Simulation summary

1. BaZrWN4 in C2/c, No. 15: r2SCAN ρ 6.73 g/cm³, signed distance to the hull of all other phases (positive above) -69 meV/atom, crystal binding energy relative to isolated atoms 6.24 eV per atom
2. Ag2NbO3 in Pma2, No. 28: r2SCAN average volume per atom 14.7 Å³ per atom
3. CsFeMoO5(001) surface in P212121, No. 19: r2SCAN ionization potential 5.81 eV
4. SnSe in P213: vdW-DF3-opt2 magnetic moment per atom 0.00 μB/atom